Q: What does r²SCAN give for MgPtNiIn (space group F-43m) (+2% uniaxial strain along [111])?
A: The N(E) within ~0.2 eV of E$_F$ is 0.505 states/eV per atom, the mean Fermi speed is 6.763 10⁵ m/s, the strain energy per atom is 3.138 meV/atom and the applied uniaxial stress (σ > 0 for tension) is 3.265 GPa.

Q: What does PBEsol give for BeHg3STe3 (space group Amm2)?
A: The G$_H$ is 17.74 GPa, the Young's modulus (Voigt–Reuss–Hill average) is 47.53 GPa, the Poisson's ratio (Hill) is 0.340, the longitudinal wave velocity of the polycrystalline aggregate is 3.146 km/s, the isotropic aggregate V$_S$ is 1.550 km/s and the Debye temperature from elastic constants is 169.0 K.

Task: estimate the DD-PBE0 result for orthorhombic ordered Cd$_{0.75}$Hg$_{0.25}$S (space group Amm2) ((010) biaxial strain, ε = +1.5%).
Answer: calculated electronic band gap 1.52 eV

Task: estimate the HSE06+D3 result for trigonal Al$_3$Ga$_5$Se$_5$S$_3$ (space group P3m1) (under uniaxial strain of +1.5% in the [1$\bar{1}$00] direction, other dimensions fixed).
Answer: calculated minimum vertical band gap 2.234 eV, strain energy per atom 1.480 meV/atom and applied uniaxial stress (σ > 0 for tension) 1.446 GPa